First-principles data

Compound  Space group  Method  Remark  Surface energy σ [J m-2]
CuMn$_3$F$_8$(11$\bar{1}$) slab  No. 12  r²SCAN+U  may be polar  0.45
IrMoO$_6$(011) slab  No. 14  r2SCAN  -  0.61